Simulation summary

According to PBEsol+DMFT, FePt3Co8 (P2/m) has a largest lasting moment of a d shell in the paramagnet of 2.254 μB and a largest instantaneous moment of a d shell of 2.619 μB.
According to PBEsol+DMFT, Pt2NiCu3 (C2/m) has a largest lasting moment of a d shell in the paramagnet of 0.236 μB, a largest instantaneous moment of a d shell of 1.022 μB and a mass enhancement of the quasiparticles of 1.390.
According to PBEsol+DMFT, Mn4OsGa (C2/m) has a largest lasting moment of a d shell in the paramagnet of 1.995 μB and a largest instantaneous moment of a d shell of 2.707 μB.
At the PBEsol+DMFT level, Cr4Zn2CAs (P-3m1) shows a largest lasting moment of a d shell in the paramagnet of 1.517 μB, a largest instantaneous moment of a d shell of 2.565 μB and a mass enhancement of the quasiparticles of 1.955.